Simulation summary

At the a collision-limit estimate on r2SCAN-D4//PBE0-D3(BJ) level, the gas-phase reaction ZnCl(OtBu) → ZnCl + OtBu (remark: not checked against measurements) shows a log10 of an upper bound on the high-pressure rate constant in s⁻¹ (200 °C) of -18.7, a log10 of an upper bound on the high-pressure rate constant in s⁻¹ (300 °C) of -12.2 and a log10 of an upper bound on the high-pressure rate constant in s⁻¹ (400 °C) of -7.6. According to a collision-limit estimate on ωB97M-V//PBE0-D3(BJ), the gas-phase reaction GaCl2(NEt2) → GaCl2 + NEt2 (remark: not checked against measurements) has a log10 of an upper bound on the high-pressure rate constant in s⁻¹ (200 °C) of -13.6, a log10 of an upper bound on the high-pressure rate constant in s⁻¹ (300 °C) of -7.8 and a log10 of an upper bound on the high-pressure rate constant in s⁻¹ (400 °C) of -3.7. At the a collision-limit estimate on CCSD(T)//PBE0-D3(BJ) level, the gas-phase reaction WF6(NH2Me) → WF6 + MeNH2 (remark: not checked against measurements) shows a log10 of an upper bound on the high-pressure rate constant in s⁻¹ (200 °C) of 11.8 and a log10 of an upper bound on the high-pressure rate constant in s⁻¹ (300 °C) of 12.9. According to a collision-limit estimate on PBE0-D3(BJ), the gas-phase reaction ZrCp(OiPr)3 → ZrCp(OiPr)2 + OiPr (remark: not checked against measurements) has a log10 of an upper bound on the high-pressure rate constant in s⁻¹ (200 °C) of -27.8, a log10 of an upper bound on the high-pressure rate constant in s⁻¹ (300 °C) of -19.4 and a log10 of an upper bound on the high-pressure rate constant in s⁻¹ (400 °C) of -13.5. At the a collision-limit estimate on ωB97M-V//PBE0-D3(BJ) level, the gas-phase reaction ZnH(NMe2) → Zn(NMe2) + H (remark: not checked against measurements) shows a log10 of an upper bound on the high-pressure rate constant in s⁻¹ (200 °C) of -21.3, a log10 of an upper bound on the high-pressure rate constant in s⁻¹ (300 °C) of -14.6 and a log10 of an upper bound on the high-pressure rate constant in s⁻¹ (400 °C) of -9.9. According to a collision-limit estimate on ωB97M(2)//PBE0-D3(BJ), the gas-phase reaction CuCl(OH2) → CuCl + H2O (remark: not checked against measurements) has a log10 of an upper bound on the high-pressure rate constant in s⁻¹ (200 °C) of 2.2, a log10 of an upper bound on the high-pressure rate constant in s⁻¹ (300 °C) of 4.7 and a log10 of an upper bound on the high-pressure rate constant in s⁻¹ (400 °C) of 6.4. At the a collision-limit estimate on CCSD(T)//PBE0-D3(BJ) level, the gas-phase reaction SiMe2(OMe)2 → SiMe(OMe)2 + Me (remark: not checked against measurements) shows a log10 of an upper bound on the high-pressure rate constant in s⁻¹ (200 °C) of -25.2, a log10 of an upper bound on the high-pressure rate constant in s⁻¹ (300 °C) of -17.6 and a log10 of an upper bound on the high-pressure rate constant in s⁻¹ (400 °C) of -12.2. At the a collision-limit estimate on ωB97M(2)//PBE0-D3(BJ) level, the gas-phase reaction Co(iPr-amd)3 → Co(iPr-amd)2 + iPr-amd (iPr-amd: N,N'-diisopropylacetamidinato) (remark: not checked against measurements; the functionals disagree widely; far from the other functionals) shows a log10 of an upper bound on the high-pressure rate constant in s⁻¹ (200 °C) of -1.5, a log10 of an upper bound on the high-pressure rate constant in s⁻¹ (300 °C) of 3.0 and a log10 of an upper bound on the high-pressure rate constant in s⁻¹ (400 °C) of 6.1. At the a collision-limit estimate on PBE0-D3(BJ) level, the gas-phase reaction V(NEtMe)4 → V(NEtMe)3 + NEtMe (remark: not checked against measurements) shows a log10 of an upper bound on the high-pressure rate constant in s⁻¹ (200 °C) of -9.2, a log10 of an upper bound on the high-pressure rate constant in s⁻¹ (300 °C) of -4.0 and a log10 of an upper bound on the high-pressure rate constant in s⁻¹ (400 °C) of -0.4. According to a collision-limit estimate on ωB97M-V//PBE0-D3(BJ), the gas-phase reaction MnCp(CO)2(N2) → MnCp(CO)2 + N2 (remark: not checked against measurements; unsure, as CCSD(T) disagrees; a ground state's spin is unsure) has a log10 of an upper bound on the high-pressure rate constant in s⁻¹ (200 °C) of 10.4, a log10 of an upper bound on the high-pressure rate constant in s⁻¹ (300 °C) of 11.8 and a log10 of an upper bound on the high-pressure rate constant in s⁻¹ (400 °C) of 12.8. According to a collision-limit estimate on r2SCAN-D4//PBE0-D3(BJ), the gas-phase reaction [Hf(SH)4]2 → 2 Hf(SH)4 (remark: not checked against measurements) has a log10 of an upper bound on the high-pressure rate constant in s⁻¹ (200 °C) of 7.7, a log10 of an upper bound on the high-pressure rate constant in s⁻¹ (300 °C) of 9.9 and a log10 of an upper bound on the high-pressure rate constant in s⁻¹ (400 °C) of 11.5. At the a collision-limit estimate on r2SCAN-D4//PBE0-D3(BJ) level, the gas-phase reaction ZnH(OH) → ZnH + OH (remark: not checked against measurements) shows a log10 of an upper bound on the high-pressure rate constant in s⁻¹ (200 °C) of -29.0, a log10 of an upper bound on the high-pressure rate constant in s⁻¹ (300 °C) of -20.9 and a log10 of an upper bound on the high-pressure rate constant in s⁻¹ (400 °C) of -15.3. According to a collision-limit estimate on ωB97M-V//PBE0-D3(BJ), the gas-phase reaction PH2(OEt) → PH2 + OEt (remark: not checked against measurements) has a log10 of an upper bound on the high-pressure rate constant in s⁻¹ (200 °C) of -17.4, a log10 of an upper bound on the high-pressure rate constant in s⁻¹ (300 °C) of -11.0 and a log10 of an upper bound on the high-pressure rate constant in s⁻¹ (400 °C) of -6.5. At the a collision-limit estimate on r2SCAN-D4//PBE0-D3(BJ) level, the gas-phase reaction Co(SiCl3)(CO)4 → Co(CO)4 + SiCl3 (remark: not checked against measurements) shows a log10 of an upper bound on the high-pressure rate constant in s⁻¹ (200 °C) of -6.6, a log10 of an upper bound on the high-pressure rate constant in s⁻¹ (300 °C) of -1.9 and a log10 of an upper bound on the high-pressure rate constant in s⁻¹ (400 °C) of 1.5. At the a collision-limit estimate on ωB97M(2)//PBE0-D3(BJ) level, the gas-phase reaction InBr3(NCMe) → InBr3 + MeCN (NCMe: acetonitrile) (remark: not checked against measurements) shows a log10 of an upper bound on the high-pressure rate constant in s⁻¹ (200 °C) of 7.9, a log10 of an upper bound on the high-pressure rate constant in s⁻¹ (300 °C) of 9.5 and a log10 of an upper bound on the high-pressure rate constant in s⁻¹ (400 °C) of 10.6. According to a collision-limit estimate on CCSD(T)//PBE0-D3(BJ), the gas-phase reaction SiF → Si + F (remark: not checked against measurements) has a log10 of an upper bound on the high-pressure rate constant in s⁻¹ (200 °C) of -48.7, a log10 of an upper bound on the high-pressure rate constant in s⁻¹ (300 °C) of -37.5 and a log10 of an upper bound on the high-pressure rate constant in s⁻¹ (400 °C) of -29.7.